Relaxed structures from a DFT study of these cases:
- an O vacancy with 2 N in place of 2 O beside it near the interface of amorphous Al2O3 on amorphous InGa3Zn2O8
- an O vacancy near the interface of amorphous Al2O3 on amorphous InGa3Zn2O8

They can include metastable forms and reference structures, such as a clean host or a free molecule. Learned potentials proposed many of the starting structures, and made any amorphous part.

A periodic cell (Al52Ga30In10N2O155Zn20, charge +5, net moment 1 μB), relaxed in r2SCAN:
269
Lattice="11 0 0 0 11 0 0 0 25.3497" pbc="T T T"
O 7.899 9.513 0.229
Ga 8.306 4.002 0.333
O 0.326 9.997 0.271
O 5.488 7.196 0.428
In 2.501 3.954 0.522
Zn 7.665 0.474 0.698
Zn 3.704 0.713 0.746
Ga 9.618 9.179 0.942
Ga 5.515 5.278 0.986
Ga 3.462 7.39 0.991
O 8.984 5.534 1.148
O 5.941 3.296 1.222
O 3.671 5.516 1.223
O 1.559 7.809 1.2
In 0.029 6.269 1.308
O 3.099 2.335 1.686
O 8.965 2.873 1.654
Zn 10.891 2.934 1.735
O 3.364 10.098 1.7
O 0.437 1.081 1.807
Zn 1.5 9.77 1.897
O 6.3 0.428 2.116
O 9.044 10.651 2.115
O 0.853 4.489 2.283
O 9.863 7.863 2.322
Ga 6.045 2.147 2.628
O 6.025 5.589 2.782
Zn 8.306 6.443 2.774
O 3.989 7.831 2.765
O 7.219 8.059 2.837
Ga 10.343 0.424 3.171
Ga 2.852 2.017 3.448
Zn 8.667 3.678 3.357
Ga 5.662 7.346 3.401
Ga 3.907 9.851 3.431
In 7.309 10.052 3.353
O 0.418 9.869 3.583
O 0.937 6.732 3.786
O 4.657 2.588 3.86
Zn 4.792 4.628 3.897
Ga 10.734 8.122 3.93
O 7.253 2.455 3.997
Ga 1.291 4.829 4.049
O 2.937 0.344 4.109
Zn 2.78 7.156 4.247
O 9.97 1.874 4.282
O 8.683 5.283 4.332
O 5.49 9.714 4.349
O 1.764 2.963 4.539
O 3.114 5.254 4.691
O 8.604 10.671 4.895
O 3.023 8.887 5.016
Zn 1.686 10.328 5.093
Ga 8.286 1.501 5.244
O 5.298 7.187 5.207
Ga 5.477 2.455 5.561
O 5.859 4.274 5.629
O 9.99 7.974 5.57
Zn 10.668 2.928 5.796
O 0.486 4.701 5.761
Ga 4.718 8.817 5.955
O 6.638 1.178 6.202
In 7.746 4.993 6.224
Zn 4.754 5.846 6.433
O 8.736 2.876 6.519
In 2.428 3.844 6.473
Zn 10.613 6.269 6.478
In 8.922 9.442 6.576
O 0.545 10.304 6.592
O 4.012 2.407 6.717
O 4.512 10.391 6.968
O 6.915 9.037 7.137
O 0.924 2.448 7.326
O 1.158 7.028 7.379
Ga 6.295 10.761 7.398
O 9.087 5.827 7.538
Zn 1.518 0.604 7.567
Ga 0.752 8.752 7.619
O 6.234 5.92 7.731
O 4.158 7.932 7.745
O 3.568 5.054 7.777
O 8.599 0.126 7.96
Ga 4.35 1.81 8.413
In 7.902 2.126 8.423
Zn 2.71 6.706 8.44
O 10.001 8.838 8.355
Ga 3.775 9.683 8.589
O 3.022 0.63 8.805
O 6.005 1.06 8.753
In 6.083 7.724 8.818
O 1.967 9.318 8.841
Ga 0.25 2.653 9.037
Ga 5.348 4.724 8.968
O 7.014 3.868 9.099
Zn 8.63 5.007 9.197
O 0.093 0.792 9.512
O 9.567 3.17 9.483
O 4.362 3.19 9.647
O 5.353 9.558 9.614
Ga 9.478 10.788 9.606
Ga 9.436 7.767 9.723
O 1.4 3.862 9.804
O 7.709 7.26 10.036
O 4.959 6.129 10.161
Zn 1.683 10.89 10.179
Zn 6.239 0.066 10.518
O 8.157 0.868 10.475
O 9.928 6.147 10.509
Ga 2.877 3.176 10.696
O 2.049 6.71 10.686
O 9.783 9.33 10.818
In 0.593 5.211 11.321
O 2.67 9.709 11.267
O 2.371 1.56 11.404
In 9.216 2.455 11.502
Ga 3.739 6.12 11.471
Zn 8.161 6.24 11.711
Ga 1.999 8.202 11.875
O 8.098 4.244 11.975
O 3.081 4.478 12.039
O 5.289 0.311 12.17
O 0.052 3.343 12.223
Zn 3.472 10.99 12.415
O 10.282 0.938 12.57
Ga 9.837 9.025 12.618
Ga 1.04 1.518 12.718
O 3.501 7.425 12.79
O 6.219 5.961 12.877
O 8.374 7.834 12.96
O 0.482 8.142 12.969
Al 7.024 3.53 13.125
O 5.423 2.896 13.253
O 7.821 1.935 13.428
O 1.843 0.014 13.529
O 0.155 5.528 13.457
Ga 6.098 1.037 13.61
Zn 3.657 3.503 13.645
N 6.604 5.334 13.88
O 1.786 2.712 13.988
Al 0.326 3.836 14.015
O 9.641 10.032 14.103
Ga 9.332 0.989 14.232
Ga 7.24 8.591 14.192
O 6.861 10.375 14.304
Al 0.423 6.992 14.385
Al 3.601 7.482 14.563
O 10.158 2.632 14.861
O 4.088 5.778 15.032
O 5.786 7.629 14.987
O 1.98 6.844 15.137
O 3.223 9.213 15.105
Al 1.944 10.526 15.173
O 5.831 1.378 15.484
Al 5.73 5.804 15.602
O 10.288 7.617 15.594
O 3.519 3.442 15.686
Al 9.826 9.464 15.773
Al 1.935 2.632 15.886
N 0.896 4.228 15.891
Al 2.524 5.254 15.861
O 8.782 0.253 16.002
O 8.082 8.516 16.007
Al 6.764 10.943 16.046
O 2.403 0.96 16.12
O 0.545 9.973 16.143
O 9.006 5.128 16.246
Al 4.984 2.683 16.335
O 6.012 4.147 16.349
Al 10.093 3.681 16.355
Al 8.937 6.9 16.514
O 5.598 9.769 16.564
Al 3.969 9.322 16.697
Al 6.278 8.156 16.827
O 8.389 2.812 16.904
O 6.915 6.396 16.928
Al 7.581 4.352 17.129
O 4.352 7.669 17.194
Al 8.476 1.209 17.503
O 2.764 5.403 17.619
O 2.946 10.174 17.732
O 7.084 0.229 17.848
O 4.484 1.941 17.852
O 1.76 2.608 17.887
Al 1.154 9.702 17.872
Al 2.808 0.985 18.046
O 1.574 7.974 18.147
O 10.468 3.499 18.188
Al 3.068 7.03 18.235
Al 1.415 4.409 18.308
O 9.156 6.902 18.356
O 10.418 9.215 18.409
O 6.886 8.412 18.472
O 0.267 5.743 18.606
O 1.084 0.334 18.687
O 9.636 0.933 18.729
Al 0.167 1.917 18.736
O 7.856 4.851 18.802
Al 7.353 6.709 18.824
Al 10.957 7.491 18.89
Al 9.671 4.997 18.99
Al 6.565 10.107 19.244
Al 5 1.784 19.531
Al 9.607 10.313 19.534
O 3.461 0.874 19.873
O 3.613 6.857 19.893
O 5.004 9.388 19.88
O 6.113 6.374 20.049
O 2.025 4.332 20.104
O 6.178 0.693 20.241
O 8.063 9.929 20.236
O 5.97 3.111 20.255
O 0.623 2.006 20.419
O 2.045 9.696 20.511
Al 1.108 0.238 20.591
O 9.829 4.894 20.711
O 0.157 7.524 20.657
Al 6.036 4.779 20.82
Al 5.052 7.755 20.771
Al 3.741 10.236 20.831
Al 2.981 5.593 20.919
O 10.501 10.541 20.973
Al 1.46 3.168 21.345
Al 6.798 1.823 21.547
O 4.366 4.719 21.582
Al 0.1 5.937 21.616
Al 1.694 8.243 21.574
O 6.485 8.501 21.687
O 3.664 8.521 21.878
O 8.423 2.53 21.98
O 1.858 6.424 21.967
Al 7.778 9.716 21.971
O 7.259 5.014 22.117
Al 8.938 4.388 22.188
O 1.244 0.394 22.359
O 2.783 2.552 22.363
O 0.519 4.161 22.42
O 4.095 0.066 22.456
O 7.081 0.22 22.661
Al 10.743 10.331 22.748
O 5.741 2.54 22.847
Al 4.229 3.442 22.79
O 9.807 6.099 22.849
O 9.207 9.198 22.849
O 5.251 6.789 22.857
Al 2.669 0.912 23.124
O 0.861 8.882 23.071
Al 6.662 5.967 23.494
Al 4.297 8.144 23.489
Al 5.517 10.982 23.543
Al 8.89 1.929 23.607
Al 9.339 7.588 23.636
O 10.143 0.706 23.942
O 9.381 3.739 23.974
Al 0.155 4.106 24.126
O 7.66 7.276 24.1
O 5.514 9.305 24.128
O 4.175 3.637 24.515
O 2.969 8.051 24.602
O 2.252 0.652 24.768
Al 5.819 2.708 24.794
O 6.681 4.733 24.807
Al 1.148 8.449 24.814
O 5.212 1.005 24.917
O 7.632 2.059 24.852
O 1.014 5.317 25.016
O 10.371 7.785 25.043
O 0.644 2.725 25.122
Al 6.664 8.36 25.134
Al 0.558 0.863 25.308

A periodic cell (Al52Ga30In10N2O155Zn20, charge +6), relaxed in r2SCAN:
269
Lattice="11 0 0 0 11 0 0 0 25.3497" pbc="T T T"
Ga 8.347 3.969 0.321
O 7.895 9.472 0.268
O 0.348 9.989 0.292
In 2.535 3.952 0.498
Zn 7.619 0.417 0.659
Zn 3.72 0.706 0.736
O 5.571 7.229 0.664
Ga 9.633 9.163 0.941
Ga 5.541 5.237 1.008
Ga 3.481 7.384 0.999
O 5.918 3.248 1.242
O 3.699 5.513 1.229
O 9.004 5.512 1.167
O 1.574 7.796 1.217
In 0.045 6.267 1.268
O 9.031 2.877 1.648
O 3.094 2.324 1.689
Zn 10.961 2.944 1.722
O 0.465 1.082 1.807
O 3.369 10.145 1.774
Zn 1.514 9.739 1.909
O 6.306 0.396 2.126
O 9.064 10.629 2.123
O 0.859 4.527 2.307
O 9.892 7.837 2.326
Ga 6.053 2.112 2.646
O 6.032 5.537 2.82
Zn 8.352 6.406 2.799
O 3.99 7.851 2.798
O 7.279 8.002 2.98
Ga 10.366 0.422 3.154
In 7.34 10.028 3.341
Ga 2.845 2.017 3.449
Zn 8.713 3.61 3.368
Ga 5.667 7.303 3.372
Ga 3.93 9.878 3.498
O 0.435 9.864 3.595
O 4.657 2.559 3.878
Zn 4.788 4.582 3.906
O 0.987 6.761 3.879
Ga 10.745 8.123 3.935
O 7.263 2.434 4.007
Ga 1.296 4.867 4.071
O 2.934 0.367 4.161
O 9.968 1.854 4.282
O 8.719 5.229 4.333
Zn 2.818 7.193 4.311
O 5.529 9.75 4.377
O 1.78 3.006 4.533
O 3.156 5.271 4.779
O 8.589 10.649 4.919
O 3.083 8.919 5.076
Zn 1.692 10.311 5.113
O 5.295 7.194 5.209
Ga 8.274 1.468 5.258
Ga 5.449 2.427 5.59
O 9.972 7.953 5.564
O 5.832 4.253 5.657
Zn 10.679 2.906 5.778
O 0.478 4.696 5.782
Ga 4.836 8.859 5.995
In 7.736 4.915 6.195
O 6.634 1.192 6.253
Zn 4.695 5.866 6.399
O 8.753 2.848 6.52
In 2.411 3.845 6.504
Zn 10.587 6.261 6.474
In 8.846 9.375 6.559
O 0.524 10.305 6.588
O 3.982 2.417 6.74
O 4.534 10.424 7.01
O 6.819 9 7.089
O 0.919 2.443 7.319
O 1.115 7.024 7.401
O 9.032 5.813 7.503
Ga 6.325 10.769 7.488
Zn 1.498 0.594 7.572
Ga 0.716 8.76 7.614
O 6.163 5.95 7.693
O 3.567 5.096 7.792
O 4.144 7.94 7.792
O 8.463 0.059 7.969
O 9.958 8.844 8.341
Ga 4.324 1.807 8.43
In 7.882 2.136 8.413
Zn 2.667 6.756 8.486
Ga 3.758 9.707 8.601
O 2.996 0.628 8.816
O 5.988 1.113 8.799
O 1.943 9.316 8.835
O 6.984 3.942 8.943
In 6.048 7.734 8.863
Ga 0.228 2.655 9.023
Ga 5.276 4.736 8.957
Zn 8.643 5.023 9.21
O 0.054 0.782 9.467
O 9.538 3.174 9.452
O 4.327 3.206 9.648
O 5.377 9.607 9.604
Ga 9.439 10.777 9.588
Ga 9.432 7.781 9.734
O 1.38 3.871 9.78
O 7.708 7.23 9.996
O 4.991 6.12 10.202
Zn 1.647 10.895 10.185
O 8.151 0.886 10.457
O 9.929 6.152 10.482
Zn 6.229 0.115 10.554
Ga 2.842 3.179 10.704
O 2.055 6.732 10.659
O 9.764 9.337 10.812
O 2.688 9.719 11.24
In 0.591 5.226 11.316
O 2.332 1.557 11.381
In 9.229 2.446 11.491
Ga 3.72 6.13 11.469
Zn 8.129 6.23 11.691
O 8.097 4.218 11.878
Ga 2.006 8.224 11.877
O 3.053 4.491 12.031
O 5.258 0.405 12.176
O 0.05 3.352 12.202
Zn 3.458 0.002 12.419
O 10.281 0.934 12.557
Ga 9.827 9.032 12.618
Ga 1.032 1.52 12.726
O 3.504 7.437 12.781
O 8.35 7.857 12.938
O 0.478 8.15 12.948
O 6.467 6.067 13.018
Al 7.08 3.557 13.112
O 5.447 2.986 13.262
O 7.825 1.939 13.413
O 0.156 5.543 13.434
O 1.832 0.009 13.516
Ga 6.096 1.08 13.626
Zn 3.663 3.552 13.661
N 6.619 5.252 13.938
O 1.787 2.724 13.971
Al 0.322 3.846 13.995
O 9.629 10.039 14.095
Ga 9.327 0.989 14.227
Ga 7.202 8.601 14.184
O 6.837 10.391 14.291
Al 0.43 7.004 14.376
Al 3.634 7.495 14.565
O 10.156 2.634 14.837
O 4.083 5.756 14.983
O 5.747 7.644 14.989
O 1.992 6.861 15.123
O 3.225 9.232 15.087
Al 1.936 10.53 15.167
O 5.817 1.397 15.483
Al 5.718 5.797 15.601
O 10.276 7.621 15.57
O 3.505 3.445 15.688
Al 2.514 5.26 15.838
Al 9.808 9.468 15.768
Al 1.921 2.641 15.881
N 0.88 4.24 15.852
O 8.77 0.255 15.993
O 8.065 8.519 15.989
Al 6.753 10.954 16.042
O 2.381 0.97 16.108
O 0.529 9.978 16.125
O 8.98 5.13 16.198
Al 10.079 3.686 16.334
Al 4.965 2.691 16.353
O 5.979 4.152 16.398
Al 8.924 6.901 16.492
O 5.594 9.777 16.566
Al 3.962 9.338 16.686
Al 6.261 8.157 16.826
O 8.387 2.817 16.877
O 6.914 6.405 16.917
Al 7.572 4.352 17.122
O 4.328 7.672 17.155
Al 8.474 1.22 17.494
O 2.749 5.408 17.592
O 2.924 10.182 17.712
O 7.074 0.254 17.839
O 4.464 1.932 17.858
O 1.75 2.622 17.875
Al 1.132 9.71 17.852
Al 2.792 0.99 18.041
O 1.552 7.983 18.131
O 10.461 3.507 18.167
Al 3.046 7.04 18.201
Al 1.44 4.415 18.341
O 9.165 6.898 18.33
O 10.402 9.224 18.395
O 6.862 8.406 18.479
O 0.28 5.739 18.64
O 1.078 0.337 18.687
O 9.633 0.947 18.72
Al 0.161 1.927 18.732
O 7.868 4.849 18.79
Al 7.363 6.705 18.812
Al 10.947 7.497 18.887
Al 9.678 4.988 18.991
Al 6.562 10.133 19.233
Al 4.978 1.8 19.541
Al 9.605 10.328 19.53
O 3.628 6.873 19.836
O 4.952 9.45 19.779
O 3.428 0.9 19.885
O 6.111 6.36 20.018
O 2.083 4.335 20.102
O 6.149 0.699 20.245
O 8.06 9.954 20.213
O 5.95 3.116 20.268
O 0.64 2.027 20.409
O 2.067 9.702 20.55
Al 1.121 0.252 20.593
Al 5.113 7.845 20.624
O 9.822 4.887 20.714
O 0.148 7.532 20.656
Al 6.046 4.785 20.814
Al 3.751 10.267 20.807
Al 3.016 5.634 20.904
O 10.518 10.543 20.957
Al 1.501 3.171 21.337
Al 6.79 1.794 21.565
O 4.397 4.782 21.605
Al 0.101 5.933 21.606
Al 1.7 8.236 21.569
O 6.458 8.411 21.695
O 1.858 6.424 21.946
O 3.73 8.414 21.853
Al 7.701 9.614 21.925
O 8.415 2.519 21.991
O 7.251 5.023 22.133
Al 8.932 4.381 22.188
O 1.234 0.422 22.366
O 2.824 2.564 22.365
O 0.544 4.158 22.404
O 4.088 0.028 22.459
O 7.061 0.173 22.646
Al 10.723 10.319 22.726
Al 4.257 3.482 22.803
O 9.184 9.178 22.819
O 5.754 2.547 22.865
O 9.822 6.081 22.858
Al 2.679 0.916 23.115
O 0.869 8.888 23.069
O 5.094 6.55 23.446
Al 4.304 8.091 23.486
Al 5.516 10.918 23.536
Al 8.898 1.903 23.604
Al 6.678 5.917 23.555
Al 9.34 7.582 23.62
O 10.148 0.681 23.954
O 9.401 3.718 23.974
Al 0.177 4.091 24.104
O 7.685 7.226 24.146
O 5.508 9.259 24.156
O 4.194 3.597 24.54
O 2.986 8.12 24.642
O 2.274 0.643 24.768
Al 5.834 2.67 24.801
Al 1.168 8.467 24.811
O 5.241 0.956 24.921
O 7.652 2.031 24.867
O 6.737 4.685 24.87
O 1.037 5.298 25.008
O 10.383 7.785 25.035
O 0.671 2.716 25.114
Al 6.668 8.32 25.132
Al 0.572 0.85 25.299

A periodic cell (Al52Ga30In10N2O155Zn20, charge +6), relaxed in r2SCAN:
269
Lattice="11 0 0 0 11 0 0 0 25.3497" pbc="T T T"
Ga 8.334 3.97 0.315
O 7.886 9.467 0.26
O 0.332 9.982 0.293
In 2.526 3.947 0.495
Zn 7.607 0.408 0.666
Zn 3.704 0.705 0.735
O 5.556 7.229 0.663
Ga 9.619 9.159 0.942
Ga 5.532 5.24 1.004
Ga 3.471 7.382 0.999
O 5.909 3.247 1.238
O 3.688 5.509 1.226
O 8.99 5.516 1.156
O 1.563 7.791 1.217
In 0.035 6.262 1.271
O 9.024 2.877 1.636
O 3.079 2.321 1.691
Zn 10.955 2.936 1.724
O 0.45 1.073 1.804
O 3.352 10.15 1.782
Zn 1.5 9.733 1.911
O 6.294 0.392 2.134
O 9.047 10.625 2.125
O 0.845 4.523 2.312
O 9.882 7.836 2.328
Ga 6.048 2.113 2.642
O 6.024 5.546 2.816
Zn 8.335 6.422 2.779
O 3.975 7.854 2.8
O 7.262 8.017 2.974
Ga 10.352 0.417 3.153
Zn 8.707 3.63 3.347
Ga 5.654 7.313 3.369
In 7.327 10.036 3.366
Ga 2.841 2.022 3.454
Ga 3.914 9.889 3.505
O 0.421 9.858 3.596
O 4.655 2.563 3.875
Zn 4.785 4.588 3.904
O 0.978 6.757 3.872
Ga 10.732 8.115 3.942
O 7.269 2.444 3.99
Ga 1.288 4.87 4.075
O 2.912 0.374 4.172
O 9.982 1.863 4.276
O 8.72 5.248 4.306
Zn 2.803 7.198 4.313
O 5.509 9.76 4.393
O 1.783 3.022 4.538
O 3.16 5.282 4.782
O 8.605 10.661 4.92
O 3.06 8.928 5.075
Zn 1.661 10.315 5.117
Ga 8.289 1.488 5.24
O 5.294 7.217 5.213
Ga 5.461 2.446 5.583
O 5.844 4.269 5.644
O 9.988 7.955 5.582
Zn 10.694 2.907 5.784
O 0.487 4.704 5.801
Ga 4.785 8.868 6.007
O 6.65 1.203 6.227
In 7.749 4.955 6.167
Zn 4.693 5.891 6.396
O 8.756 2.877 6.497
In 2.427 3.863 6.511
Zn 10.645 6.287 6.524
In 8.909 9.414 6.585
O 0.53 10.288 6.62
O 3.998 2.431 6.736
O 4.542 10.442 7.019
O 6.876 9.04 7.122
O 0.95 2.425 7.309
O 1.213 7.022 7.403
O 9.054 5.827 7.481
Ga 6.337 10.794 7.455
Zn 1.536 0.574 7.584
O 6.196 5.971 7.657
Ga 0.758 8.739 7.655
O 3.601 5.107 7.781
O 4.154 7.972 7.793
O 8.536 0.109 7.974
Ga 4.344 1.843 8.431
In 7.912 2.176 8.393
O 9.991 8.818 8.36
Ga 3.782 9.731 8.627
Zn 2.711 6.725 8.653
O 3.028 0.66 8.834
O 6.021 1.146 8.766
In 6.061 7.773 8.838
Ga 5.31 4.773 8.938
O 1.961 9.372 8.858
Ga 0.3 2.662 9.022
O 7.028 3.981 8.995
Zn 8.698 5.048 9.201
O 9.596 3.189 9.404
O 0.083 0.81 9.538
O 5.389 9.649 9.644
Ga 9.459 10.807 9.605
O 4.385 3.238 9.651
O 1.442 3.891 9.765
Ga 9.414 7.781 9.758
O 7.677 7.26 10.021
O 4.906 6.207 10.09
Zn 1.69 10.909 10.219
O 9.91 6.139 10.447
Zn 6.237 0.188 10.526
O 8.166 0.929 10.47
O 1.981 6.76 10.578
Ga 2.904 3.251 10.719
O 9.711 9.356 10.816
In 0.625 5.295 11.275
O 2.748 9.729 11.272
O 2.394 1.609 11.382
In 9.334 2.467 11.418
Zn 7.941 6.214 11.708
Ga 4.281 6.052 11.781
Ga 2.09 8.154 11.781
O 8.274 4.22 11.965
O 3.203 4.539 12.045
O 5.247 0.705 12.152
O 0.131 3.385 12.164
Zn 3.477 0.064 12.407
O 10.317 0.978 12.556
O 6.061 5.844 12.648
Ga 9.841 8.994 12.601
Ga 1.079 1.57 12.706
O 3.532 7.421 12.799
O 8.38 7.778 12.938
O 0.517 8.169 12.893
Al 7.334 3.566 13.22
O 7.802 1.878 13.436
O 0.199 5.561 13.421
O 1.85 0.056 13.511
O 5.59 3.672 13.485
Ga 6.236 0.839 13.619
Zn 3.582 3.752 13.769
N 6.278 5.035 13.771
O 1.776 2.753 13.988
Al 0.326 3.872 13.977
O 9.647 10.034 14.064
Ga 9.388 0.983 14.21
Ga 7.21 8.435 14.174
Al 0.411 7.051 14.316
O 6.854 10.232 14.262
Al 3.591 7.506 14.58
O 10.103 2.69 14.789
O 5.72 7.524 14.934
O 3.948 5.725 15.019
O 3.23 9.258 15.073
Al 1.92 10.536 15.148
O 1.927 6.961 15.156
O 5.857 1.305 15.403
Al 5.652 5.681 15.489
O 10.248 7.619 15.53
O 3.561 3.325 15.679
Al 9.808 9.448 15.735
Al 1.943 2.651 15.89
N 0.871 4.242 15.858
Al 2.364 5.379 15.89
O 8.763 0.235 15.961
O 8.032 8.473 15.971
Al 6.797 10.848 16.032
O 2.322 0.956 16.13
O 0.519 9.957 16.109
O 8.977 5.12 16.181
Al 5.009 2.592 16.315
Al 10.073 3.688 16.328
O 5.995 4.076 16.331
Al 8.919 6.884 16.477
O 5.594 9.708 16.514
Al 3.948 9.346 16.679
Al 6.195 8.063 16.808
O 8.377 2.805 16.863
O 6.859 6.328 16.877
Al 7.554 4.355 17.093
O 4.283 7.664 17.126
Al 8.46 1.204 17.475
O 2.712 5.42 17.615
O 2.914 10.168 17.719
O 7.083 0.19 17.809
O 4.499 1.851 17.827
Al 1.116 9.7 17.843
O 1.758 2.624 17.891
Al 2.782 0.976 18.04
O 1.533 7.975 18.14
O 10.452 3.491 18.16
Al 3.032 7.048 18.223
O 9.138 6.885 18.31
Al 1.426 4.403 18.37
O 6.818 8.354 18.449
O 10.386 9.212 18.384
O 0.253 5.726 18.641
O 1.064 0.326 18.683
O 9.619 0.932 18.702
Al 0.151 1.913 18.727
O 7.856 4.825 18.77
Al 7.339 6.666 18.797
Al 10.924 7.486 18.889
Al 9.659 4.965 18.989
Al 6.552 10.09 19.219
Al 4.981 1.769 19.525
Al 9.589 10.314 19.52
O 3.622 6.862 19.848
O 4.94 9.43 19.773
O 3.425 0.888 19.877
O 6.096 6.33 20.014
O 2.063 4.331 20.118
O 6.166 0.677 20.217
O 8.049 9.905 20.193
O 5.935 3.094 20.261
O 0.624 2.017 20.405
O 2.05 9.693 20.547
Al 1.102 0.24 20.591
Al 5.108 7.827 20.63
O 9.802 4.874 20.713
O 0.129 7.522 20.656
Al 6.026 4.761 20.819
Al 3.738 10.246 20.805
Al 3.002 5.625 20.92
O 10.496 10.538 20.952
Al 1.482 3.158 21.344
Al 6.782 1.772 21.557
O 4.379 4.758 21.605
Al 0.083 5.923 21.606
Al 1.68 8.23 21.571
O 6.451 8.384 21.693
O 3.717 8.415 21.85
Al 7.687 9.591 21.915
O 8.402 2.506 21.989
O 1.84 6.421 21.95
O 7.232 5.007 22.133
Al 8.915 4.37 22.19
O 1.215 0.412 22.362
O 2.805 2.548 22.367
O 0.526 4.15 22.406
O 4.075 0.021 22.452
O 7.045 0.154 22.63
Al 10.703 10.31 22.724
Al 4.242 3.459 22.801
O 9.17 9.167 22.814
O 5.741 2.525 22.858
O 9.804 6.072 22.857
Al 2.662 0.899 23.113
O 0.853 8.883 23.068
O 5.073 6.541 23.429
Al 6.658 5.915 23.547
Al 4.291 8.085 23.485
Al 5.504 10.912 23.532
Al 8.884 1.894 23.605
Al 9.324 7.572 23.622
O 10.133 0.672 23.952
O 9.387 3.708 23.972
Al 0.163 4.083 24.106
O 7.667 7.219 24.145
O 5.495 9.253 24.151
O 4.183 3.582 24.536
O 2.972 8.117 24.64
O 2.26 0.629 24.766
Al 5.823 2.66 24.8
Al 1.154 8.462 24.812
O 5.228 0.946 24.921
O 7.636 2.019 24.864
O 6.722 4.682 24.864
O 1.024 5.29 25.01
O 10.37 7.777 25.035
O 0.661 2.707 25.111
Al 6.655 8.318 25.131
Al 0.558 0.841 25.298
